{"formula": "fcc Ag(111)/hexagonal BaNiO3(10-10) stack", "xc": "r2SCAN+rVV10 with HSE06 band edges", "remark": "this method failed a lab check: a barrier's change between two metals on one substrate", "Schottky barrier height for electrons [eV]": 0.494, "Schottky barrier height for holes [eV]": 2.70}
{"formula": "cubic ZrIr3(100)/anti-PbCl2-type Cs2S(001) stack", "xc": "r2SCAN+rVV10 with HSE06 band edges", "remark": "this method failed a lab check: a barrier's change between two metals on one substrate", "Schottky barrier height for electrons [eV]": 1.29, "Schottky barrier height for holes [eV]": 1.93}